{"formula": "perovskite potassium metatantalate", "xc": "DFT (r2SCAN)", "remark": "doubtful: two programs disagree under PBEsol", "frequency of the lowest Γ-point optical mode (negative values denote imaginary frequencies) [1/cm]": 18.14}
{"formula": "Hf₂SiGeO₈", "sg": "I-4m2", "xc": "HISS", "remark": "without LO-TO splitting", "highest optical phonon frequency at Γ [1/cm]": 1018}